Computed values

compound  symmetry  method  remark  result
monoclinic Co1 K1 Rh1 Se3  P21/m  r2SCAN meta-GGA  -  m*_DOS (electrons) 4.2 m_0; 300 K effective density of conduction-band states NC 2.2e+20 cm⁻³; separation between the lowest conduction band and the next one of the same spin 0.03 eV; hole effective mass mp* 3.7 m_0; m*_DOS,h 6.7 m_0; effective DOS Nv (T = 300 K) 4.3e+20 cm⁻³
trigonal Ba1 La1 O6 Pu1  P-31c  r2SCAN meta-GGA  -  cell volume per atom 18.3 Å³ per atom
hexagonal As7 Ce2 Cu9 Mn3  P-6  r2SCAN meta-GGA  -  E_form -0.47 eV per atom
TlScGeBr6  P312  r2SCAN+rVV10 shifted to the HSE06 gap  -  index of refraction at 589 nm for light polarized perpendicular to the c-axis 2.25; refractive index along the c axis at 589 nm 2.16
hexagonal Pd1 Pt1 Sn2 Zn3  P63/mmc  r2SCAN meta-GGA  -  modulus of elasticity in shear 39.0 GPa; elastic modulus 105 GPa; Poisson ratio 0.35; ρ_calc 9.61 g cm⁻³; modulus of hydrostatic compression 114 GPa; universal elastic anisotropy index 0.23
orthorhombic In1 Na1 O1 Se1  Pmc21  r2SCAN meta-GGA  -  calculated minimum direct energy gap 2.18 eV
monoclinic Al2 Ga1 Zn2  C2/m  r2SCAN meta-GGA  -  imaginary part of the interband dielectric function at 3 eV 7.3; imaginary part of the interband dielectric function at 5 eV 1.5
C10H10N2  P21  r2SCAN+rVV10  -  E_form 0.00 eV per atom
delta-AuSn  -  r2SCAN meta-GGA  -  mean Bader atomic volume of gold 23.7 Å^3; mean Bader atomic volume of tin 22.3 Å^3
monoclinic Ga1 I5 In2  Cm  r2SCAN+rVV10  -  mean Bader atomic volume of indium 36.1 Å^3; mean Bader atomic volume of gallium 14.9 Å^3; mean Bader atomic volume of iodine 51.0 Å^3
monoclinic Hf2 O12 P2 S1  Cc  HSE06 hybrid DFT  -  calculated bandgap energy 6.90 eV
rhombohedral Yb2 Zn17  R-3m  r2SCAN meta-GGA  -  λ_dip (reflectance) 600 nm; reflectivity at the dip 60 %
K4U3NbO12  Im-3m  HSE06 hybrid DFT  -  max abs(m) in U atomic spheres 0.88 μ_B
Na(H2)(SH)  Pmc21  r2SCAN+rVV10  -  energy above hull (E_hull) 49 meV atom⁻¹; cohesive energy per atom 2.69 eV per atom; ρ_calc 1.03 g cm⁻³
Ba3Ho2WO9  P-3m1  r2SCAN meta-GGA  -  hole effective mass mh* in the (001) plane 1.6 m_0; hole effective mass along the c axis 9.4 m_0
MgHPO3·6H2O  R3  r2SCAN+rVV10  -  C15 -3.2 GPa
Y6IrS5  C2/m  r2SCAN meta-GGA  -  color coordinate L* 64; color coordinate a* 12; b* 10; CIE 1976 a,b chroma 16
monoclinic C2 S1 Y6  C2/m  r2SCAN meta-GGA  -  dNN(Y–C) 2.45 Å; dNN(Y–S) 2.70 Å
orthorhombic Cu1 In4 Pd1 Sr2  Amm2  r2SCAN meta-GGA  -  average Sr Bader charge 1.35 e; average Pd Bader charge -1.05 e; average Cu Bader charge -0.64 e; average In Bader charge -0.25 e
orthorhombic F1 Ga1 Se1  Pnnm  r2SCAN+rVV10  -  cell volume per atom 19.1 Å³ per atom
monoclinic La2 Mg3 Ru2  C2/m  r2SCAN meta-GGA  elastically unstable  C44 0.8 GPa; C55 18.0 GPa; C66 20.0 GPa; C15 -3.1 GPa; C25 -3.1 GPa; C35 -6.0 GPa
YRhP  I41md  r2SCAN meta-GGA  -  D(EF) 0.44 per eV per atom
triclinic O6 Sc2 V1 Zn1  P1  HSE06 hybrid DFT  -  calculated minimum direct energy gap 2.97 eV
rhombohedral C1 N3 S3 Sc8  R-3m  r2SCAN meta-GGA  -  electric field gradient (EFG) Vzz at carbon nuclei 0.22 ×10²¹ V/m²; C quadrupolar asymmetry parameter ηQ 0.00; electric field gradient (EFG) Vzz at nitrogen nuclei 0.33 ×10²¹ V/m²; N quadrupolar asymmetry parameter ηQ 0.73; magnitude of the N quadrupole coupling constant 0.163 MHz; max. NQR freq. (N) 0.152 MHz